First-principles data

ordered Ge₁.₅Si₁.₅N₄ (No. 6), neutral germanium monovacancy (site 1 of 3), supercell size: 28 atoms, reference: pure elements by PBE+D3(BJ) (remark: doubtful: it includes the strain energy of another functional's geometry) -> formation energy 8.68 eV
γ-GaSe (No. 160), neutral interstitial selenium, supercell size: 28 atoms, chemical potential limit: Se-rich by PBE+D3(BJ) -> formation energy 0.94 eV
Y2Pd2Pb (P4/mbm), neutral Pd interstitial, 30-atom cell, from the pure elements by r2SCAN meta-GGA -> formation energy 0.61 eV
shandite Co₃Sn₂S₂, neutral sulfur-on-cobalt antisite, supercell size: 28 atoms, reference: pure elements by revPBE (remark: doubtful: it includes the strain energy of another functional's geometry) -> formation energy 3.43 eV
ordered GaP₀.₃₇₅As₀.₃₇₅Sb₀.₂₅ (No. 6), neutral gallium monovacancy (site 6 of 8), supercell size: 32 atoms, reference: pure elements by DFT (PBEsol) (remark: doubtful) -> formation energy 2.22 eV
SbAlSe₃ (No. 156), neutral interstitial aluminum, supercell size: 35 atoms, reference: pure elements by PET-OMat-S+D3(BJ) (machine-learned potential) -> formation energy -0.20 eV
ordered Sn₀.₇₅Ge₀.₂₅O₂ (No. 25), neutral tin monovacancy (site 6 of 6), supercell size: 24 atoms, reference: pure elements by DFT (PBE) -> formation energy 11.17 eV
open-framework Si (Si24) (Cmcm), neutral Si vacancy (site 3 of 3), 36-atom cell, from the pure elements by EDIP (force field) -> formation energy 2.44 eV
MgO (P42/mnm), neutral Mg vacancy, 32-atom cell, Mg-rich by revPBE -> formation energy 8.24 eV
LiNbO3-type LiTaO₃, neutral lithium-on-tantalum antisite, supercell size: 40 atoms, reference: pure elements by TPSS (remark: doubtful: it includes the strain energy of another functional's geometry) -> formation energy 13.63 eV
LT-TiPtGe, neutral titanium-on-platinum antisite, supercell size: 48 atoms, reference: pure elements by DFT (PBEsol) -> formation energy 4.47 eV
PtPdGe₂ (No. 4), neutral platinum-on-palladium antisite, supercell size: 32 atoms, reference: pure elements by optB88-vdW (remark: doubtful: it includes the strain energy of another functional's geometry) -> formation energy 0.09 eV
WSSe (No. 164), neutral selenium-on-sulfur antisite, supercell size: 24 atoms, reference: pure elements by DFT (PBE) (remark: doubtful: it includes the strain energy of another functional's geometry) -> formation energy 0.57 eV
CaMgC₄ (No. 8), neutral interstitial magnesium, supercell size: 24 atoms, reference: pure elements by DFT (PBE) -> formation energy 1.59 eV
matlockite-type BaFI (No. 129), neutral iodine monovacancy, supercell size: 24 atoms, reference: pure elements by SevenNet-0 (machine-learned potential) (remark: doubtful: it relaxed to a cell whose proportions differ from the given one's by over 8%) -> formation energy 1.96 eV
GeSi13 (Cm), neutral Ge-on-Si antisite (site 3 of 13), 42-atom cell, Si-rich by DFT (PBEsol) -> formation energy 0.00 eV
Mo₂CuNiAl₈ (No. 123), neutral molybdenum monovacancy (next to 8 Al and 2 Ni), supercell size: 24 atoms, reference: pure elements by r2SCAN meta-GGA (remark: doubtful: it includes the strain energy of another functional's geometry) -> formation energy 3.37 eV
B2 AlIr (No. 221), neutral aluminum monovacancy, supercell size: 32 atoms, chemical potential limit: Ir-rich by DFT (PBEsol) -> formation energy 0.20 eV
monoclinic LaTaO4 (P21/c), neutral Cu interstitial, 24-atom cell, from the pure elements by MACE-MPA-0+D3(BJ) (machine-learned potential) -> formation energy 3.13 eV
PtGe₂ (No. 58), neutral interstitial platinum, supercell size: 24 atoms, chemical potential limit: Pt-rich by DFT (PBEsol) -> formation energy 1.15 eV
TiSnS₄ (No. 156), neutral titanium monovacancy, supercell size: 24 atoms, reference: pure elements by PBE+D3(BJ) -> formation energy 7.49 eV
Ga₂AlNAs₂ (No. 6), neutral aluminum monovacancy (next to 4 As), supercell size: 24 atoms, reference: pure elements by DFT (PBE) -> formation energy 2.30 eV
chalcopyrite AgInS₂ (No. 122), neutral indium-on-silver antisite, supercell size: 32 atoms, reference: pure elements by SevenNet-0 (machine-learned potential) -> formation energy -0.24 eV
In2Ga5As7 (P1), neutral Ga vacancy (site 3 of 5), 28-atom cell, from the pure elements by PBEsol+D3(BJ) (remark: doubtful: it includes the strain energy of another functional's geometry) -> formation energy 3.73 eV